harmonic transition-state theory on r²SCAN+rVV10//rev-vdW-DF2 predicts that the reaction Hf(N(CH3)2)3(NH3)* → Hf(N(CH3)2)2(NH3)* + N(CH3)2* on Hf/N-terminated HfN(100) (remark: the same calculation in rev-vdW-DF2 missed its lab check on barriers) has a log10(k1/s⁻¹), forward step, T = 200 °C of 8.6, a log10(k1/s⁻¹), forward step, T = 300 °C of 9.6, a log10(k1/s⁻¹), forward step, T = 400 °C of 10.2 and a common logarithm of the rate constant of the back reaction in s⁻¹ per site, at 300 °C and unit coverages of 2.7.

harmonic transition-state theory on r²SCAN+rVV10//rev-vdW-DF2 gives elimination of one N(CH3)2 ligand from surface-bound Al(N(CH3)2)2(cyclopentadienyl), leaving Al(N(CH3)2)(cyclopentadienyl)* and N(CH3)2* on the Al-terminated (100) face of RuAl (remark: the same calculation in rev-vdW-DF2 missed its lab check on barriers; an adsorbate's ring lies on the surface, and has nearly left its metal) a log10(k1/s⁻¹), forward step, T = 200 °C of 3.5, a log10(k1/s⁻¹), forward step, T = 300 °C of 5.3 and a log10(k1/s⁻¹), forward step, T = 400 °C of 6.5.

harmonic transition-state theory on r²SCAN+rVV10//rev-vdW-DF2 gives the reaction CHCCHCHCHCC* + O* → CCCHCHCHCC* + OH* on Rh(100) (remark: the same calculation in rev-vdW-DF2 missed its lab check on barriers) a 200 °C forward rate constant per site at unit coverages, log10(k/s⁻¹) of -1.2, a 300 °C forward rate constant per site at unit coverages, log10(k/s⁻¹) of 1.3, a 400 °C forward rate constant per site at unit coverages, log10(k/s⁻¹) of 3.0 and a common logarithm of the rate constant of the back reaction in s⁻¹ per site, at 300 °C and unit coverages of 3.2.

harmonic transition-state theory on RPBE//rev-vdW-DF2 predicts that N2H4* → 2 NH2* on Cl-precovered Mo(321) (7.2 Cl/nm²) (1.11 nm² cell) has a log10(k1/s⁻¹), forward step, T = 200 °C of 6.8, a log10(k1/s⁻¹), forward step, T = 300 °C of 8.0, a log10(k1/s⁻¹), forward step, T = 400 °C of 8.8 and a common logarithm of the rate constant of the back reaction in s⁻¹ per site, at 300 °C and unit coverages of -15.4.

harmonic transition-state theory on rev-vdW-DF2 predicts that the reaction Ir(C2H4)2(Cp)* → Ir(C2H4)(Cp)* + C2H4* on Ir(111) precovered with 5.6 CO per nm² (1.61 nm² cell) (remark: this method missed its lab check on clean surfaces' barriers; DFT didn't follow the whole path; may be too fast, as any rise to the separated fragments isn't counted) has a log10(k1/s⁻¹), forward step, T = 200 °C of -2.4, a log10(k1/s⁻¹), forward step, T = 300 °C of 0.1, a log10(k1/s⁻¹), forward step, T = 400 °C of 1.8 and a log10(reaction probability per collision from the gas) at 300 °C, site blocking by the layer ignored of -10.1.

harmonic transition-state theory on r²SCAN+rVV10//rev-vdW-DF2 predicts that the surface reaction SiH3SiH2SiH2* → SiH3SiH2* + SiH2* on tetragonal MoSi2(110) (Mo/Si termination) (remark: the same calculation in rev-vdW-DF2 missed its lab check on barriers; a bond is so stretched that an adsorbate may be little more than its pieces) has a log10(k1/s⁻¹), forward step, T = 200 °C of 7.3, a log10(k1/s⁻¹), forward step, T = 300 °C of 8.3 and a log10(k1/s⁻¹), forward step, T = 400 °C of 9.0.

harmonic transition-state theory on rev-vdW-DF2 predicts that Mo(NH3)(PF3)2_ads → Mo(PF3)2_ads + NH3_ads on Mo2N(001) (β phase, Mo/N surface termination) (remark: this method missed its lab check on barriers) has a log10(k1/s⁻¹), forward step, T = 200 °C of 5.6, a log10(k1/s⁻¹), forward step, T = 300 °C of 7.0 and a log10(k1/s⁻¹), forward step, T = 400 °C of 7.9.

harmonic transition-state theory on RPBE//rev-vdW-DF2 gives the reaction Ru(EtCp)(dmpd)* + O* → Ru(EtCp)* + CH3C(CH2)CHC(CH3)CH2O* on Ru(0001) precovered with 7.5 O per nm² (1.59 nm² cell, dmpd: 2,4-dimethylpentadienyl) (remark: the barrier may be too low, as DFT didn't follow the whole path; the path may rise further; only an estimate, as no saddle converged; may be too fast, as any rise to the separated fragments isn't counted) a 200 °C forward rate constant per site at unit coverages, log10(k/s⁻¹) of -18.0, a 300 °C forward rate constant per site at unit coverages, log10(k/s⁻¹) of -12.3 and a 400 °C forward rate constant per site at unit coverages, log10(k/s⁻¹) of -8.3.

harmonic transition-state theory on rev-vdW-DF2 gives *HCHO → *CH2 + *O on NiAl(100) (Al-terminated) (remark: this method missed its lab check on barriers) a log10(k1/s⁻¹), forward step, T = 200 °C of 6.5, a log10(k1/s⁻¹), forward step, T = 300 °C of 7.8, a log10(k1/s⁻¹), forward step, T = 400 °C of 8.7, a common logarithm of the rate constant of the back reaction in s⁻¹ per site, at 300 °C and unit coverages of -4.8 and a log10 of the reaction probability per gas-surface collision at 300 °C of 0.0.

harmonic transition-state theory on RPBE//rev-vdW-DF2 gives the step Al(C2H5)2* + CuI* → Al(C2H5)2I* + Cu* on the η2-CuAl(001) surface terminated by Al/Cu (setting b < c < a) a 200 °C forward rate constant per site at unit coverages, log10(k/s⁻¹) of 3.6, a 300 °C forward rate constant per site at unit coverages, log10(k/s⁻¹) of 5.2, a 400 °C forward rate constant per site at unit coverages, log10(k/s⁻¹) of 6.3 and a common logarithm of the rate constant of the back reaction in s⁻¹ per site, at 300 °C and unit coverages of 8.3.